Calculated properties

With DFT-PBEsol, we obtain for MoPd2 [Immm, #71] a calculated band gap of 0.00 eV. Calculations on CdZn4Te5 [Cm, #8] with vdW-DF-cx (remark: doubtful: it includes the strain energy of another functional's geometry) yield a formation energy per atom of -0.28 eV atom⁻¹. Calculations on Sn at the Rh position (SnRh) in PuRh3 [Pm-3m, #221] (substitution level 1/24) with DFT-HSE06 (remark: doubtful: the cells may be in different spin or electronic states, so their differences needn't come from the stated change) yield an energy of substitution of -30.73 eV. Calculations on the (110) surface of CoNi4 [I4/m] (7.8 Å film) with MACE-MPA-0 (machine-learned potential) yield a surface energy per unit area of 2.85 J/m2. Calculations on MgAs2 [Pna21, #33] with MACE-MPA-0 (machine-learned potential) yield a formation energy per atom of -0.29 eV atom⁻¹. Calculations on V4Co5Pd [Cm] with DFT-r2SCAN (remark: doubtful: it includes the strain energy of another functional's geometry) yield an enthalpy of mixing ΔH_mix from the Cmcm end members V2Co3 and V2Pd3 of 3.537 meV/atom. With DFT-PBEsol, we obtain for La2Cu2SO3 [R-3m, #166] an electron effective mass m* of 0.71 m_0. Calculations on the (100) facet of AgAl [C2/m, #12] (4.1 Å thick film) with DFT-PBEsol yield a surface energy per unit area of 1.21 J/m2.